Calculated properties

crystal; case; functional; remark; result
cyclo-C(CH2)CHCHCHCH adsorbed on the Al/Sc-terminated Al3Sc(111) surface; -; rev-vdW-DF2; this method missed its lab check; "chemisorption or physisorption energy (negative if bound) -2.49 eV; formation energy relative to CH4(g) and H2(g) 5.35 eV"
SiH2(NHtBu)2 adsorbed on β-Si3N4(0001) with 6.0 F and 6.0 NH per nm²; coverage 0.67 per nm², intact; RPBE-D3//r2SCAN+rVV10; not checked against measurements; E_slab+ads − E_slab − E_ads,free -0.65 eV
CH4 on CH3C/Ir(111) at a precoverage of 5.8 CH3C/nm²; surface cell area 1.03 nm²; rev-vdW-DF2; this method missed its lab check on clean surfaces; "chemisorption or physisorption energy (negative if bound) -0.22 eV; shift in adsorption energy vs. the clean surface (positive if weaker) -0.09 eV"
adsorbed P(CH3)3 on Cu(111); -; RPBE//rev-vdW-DF2; the same calculation in rev-vdW-DF2 missed its lab check; "chemisorption or physisorption energy (negative if bound) -0.48 eV; energy of formation from CH4(g), PH3(g) and H2(g) 1.24 eV"
H2 adsorbed on Ru(0001) precovered with 1.9 acac per nm²; 1.59 nm² cell, acac: acetylacetonate; rev-vdW-DF2; "this method missed its lab check on clean surfaces; an adsorbed state may be short-lived"; chemisorption or physisorption energy (negative if bound) -0.45 eV
GaEt3 adsorbed on Si(100)-(2×1), with one OH and one H on each dimer, and every OH on the same side of the row; coverage 0.85 per nm², intact; rev-vdW-DF2//r2SCAN+rVV10; not checked against measurements; E_slab+ads − E_slab − E_ads,free -0.89 eV
Zr(NMe2)4 adsorbed on fluorinated monoclinic HfO2(-111), with 18.3 F per nm²; molecularly adsorbed at 0.76 per nm²; RPBE-D3//r2SCAN+rVV10; "not checked against measurements; the surface is metastable, as it has a lower form; a bond of the surface opens"; E_slab+ads − E_slab − E_ads,free -2.10 eV
AlMe3 adsorbed on Ge(100)-(2×1), with one OH and one H on each dimer, and every OH on the same side of the row; coverage 0.78 per nm², intact; HSE06-D3//r2SCAN+rVV10; "not checked against measurements; counts from the monomer, though the vapour can be largely dimers; at best metastable, as a reacted form is lower in r2SCAN+rVV10"; E_slab+ads − E_slab − E_ads,free -1.53 eV
SiF4* on β-Ga2O3(010) fluorinated with 2.9 on-top and 8.7 bridging F per nm²; molecularly adsorbed at 0.73 per nm²; ωB97M-V//r2SCAN+rVV10; "not checked against measurements; the surface is metastable, as it has a lower form"; E_slab+ads − E_slab − E_ads,free -0.74 eV
adsorbed SiH3OH on Mo(321); -; rev-vdW-DF2; "this method missed its lab check; some starts fell apart, so it may be short-lived"; "chemisorption or physisorption energy (negative if bound) -2.40 eV; energy of formation from H2O(g), SiH4(g) and H2(g) -3.04 eV"
MoF6-adsorbed hydroxylated α-Al2O3 (0001) surface, 15.3 bridging OH groups/nm²; molecularly adsorbed at 0.73 per nm²; RPA@PBEsol//r2SCAN+rVV10; "not checked against measurements; a bond of the surface opens"; E_slab+ads − E_slab − E_ads,free -0.40 eV
Zr(NMe2)4 adsorbed on bare W(110); molecularly adsorbed at 0.88 per nm²; vdW-DF2; "the same calculation in r2SCAN+rVV10 missed its lab check; at best metastable, as a reacted form is lower in r2SCAN+rVV10"; E_slab+ads − E_slab − E_ads,free -1.97 eV
Al(Me-amd)(CH3)2 adsorbed on Al-terminated RuAl(100); Me-amd: N,N'-dimethylacetamidinate; r2SCAN+rVV10//rev-vdW-DF2; the same calculation in rev-vdW-DF2 missed its lab check; "chemisorption or physisorption energy (negative if bound) -1.91 eV; formation energy (reference phases: Al(s), CH4(g), NH3(g), H2(g)) 3.35 eV"
NMe3 adsorbed on α-cristobalite SiO2(101) with 4.9 single silanols per nm²; coverage 0.61 per nm², intact; r2SCAN+rVV10; this method missed its lab check; E_slab+ads − E_slab − E_ads,free -0.87 eV
CH3CHCH2 adsorbed on Si-terminated CoSi2(111); -; optB88-vdW//rev-vdW-DF2; the same calculation in rev-vdW-DF2 missed its lab check; "chemisorption or physisorption energy (negative if bound) -0.53 eV; formation energy relative to CH4(g) and H2(g) 2.27 eV"
WCl5 adsorbed on AlN(0001) with NH2 on 3/4 of the top Al atoms and NH3 on the remaining 1/4; molecularly adsorbed at 1.00 per nm²; ωB97M-V//r2SCAN+rVV10; "not checked against measurements; the slab has an unscreened polarization field; a bond of the surface opens"; E_slab+ads − E_slab − E_ads,free -1.00 eV